DFT results

r2SCAN on r2SCAN+rVV10 geometries predicts that a surface Co atom (bonded to 9 Co, and to O and C of the adsorbate; 0.1 Å above the adsorbate-free surface's top heavy atom) beside the adsorbed product of the step W(CO)5* → W(CO)4* + CO* (earlier: W(CO)6 dissociates at its bond to CO) on bare Co(0001) (coverage 1.19 per nm²) (remark: the product may have lower forms) has a ground-state QTAIM charge of Co of 0.18 e, a QTAIM charge of Co in the presence of the core hole, including the hole's charge of 0.06 e, a Co local magnetic moment (spin part, ground state) of 1.85 μB and a local spin magnetic moment on Co in the core-hole state of 0.53 μB.